Calculated properties

At the ωB97M-V//r2SCAN+rVV10 level, the reaction Ru(tmm)(CO)3 → Ru(tmm)(CO)2* + CO (Ru(tmm)(CO)3 = tricarbonyl(trimethylenemethane)ruthenium) at a full inhibitor layer of butanethiol (bound by BuSH → C4H9S* + H*; 0.7 per nm²) on dried amorphous SiO2 with 1.4 × 10¹⁴ free OH/cm² and strained, exposed surface Si (slab cell with a surface area of 1.45 nm²) (remark: not checked against measurements; one patch of a glass that a learned potential made; the slab has a lower form) shows an energy of the adsorbed products relative to the separated reactants of 0.49 eV and a reaction energy to the fully separated products, referenced to the separated reactants of 0.74 eV. At the HSE06-D3(BJ)//r2SCAN+rVV10 level, the reaction MoO2Cl2 → MoO2Cl* + Cl* at a full inhibitor layer of aniline (bound by aniline + OH* → C6H6N* + H2O; 3.6 per nm²), less one molecule per cell, on (0001) surface of wurtzite CoO bearing 5.7 bridging OH groups per square nanometre, representing cobalt native oxide (slab cell with a surface area of 1.40 nm²) (remark: not checked against measurements; other bonds change too) shows an energy of the adsorbed products relative to the separated reactants of -3.47 eV.